Calculated properties

Crystal	Symmetry	System	Method	Result
Si$_7$C	P$\bar{4}$3m	P replacing Si (PSi) (next to 1 C), 1/28 substitution	GGA-PBEsol	electronic DOS in a window of about ±0.4 eV centered on the Fermi energy 0.133 states/eV per atom
Co3NiSi4	R3	Au substituting for Ni, 1 in 4	r²SCAN	electronic DOS in a window of about ±0.4 eV centered on the Fermi energy 0.354 states/eV per atom
WHfSe2Te2	P-6m2	-	PBE+D3(BJ)	electronic DOS in a window of about ±0.4 eV centered on the Fermi energy 0.498 states/eV per atom
PtNiSi2	Pmn21	-	GGA-PBE	electronic DOS in a window of about ±0.4 eV centered on the Fermi energy 0.295 states/eV per atom
RbCd$_4$As$_3$ (rubidium cadmium arsenide)	R$\bar{3}$m	neutral Cd vacancy (VCd) (3-fold site), supercell of 32 atoms	GGA-PBEsol	electronic DOS in a window of about ±0.4 eV centered on the Fermi energy 0.234 states/eV per atom
KNaAu4	P63mc	-	GGA-PBE	electronic DOS in a window of about ±0.4 eV centered on the Fermi energy 0.241 states/eV per atom; mixing energy relative to KAu$_2$ and NaAu$_2$ in the P63/mmc structure 13.01 meV per atom
Hf4C3N	Pm-3m	-	GGA-PBE	electronic DOS in a window of about ±0.4 eV centered on the Fermi energy 0.176 states/eV per atom; mixing energy relative to HfN and HfC in the Fm$\bar{3}$m structure -58.02 meV per atom
intermetallic Th$_2$Cu	I4/mcm	-	GGA-PBEsol	electronic DOS in a window of about ±0.4 eV centered on the Fermi energy 1.130 states/eV per atom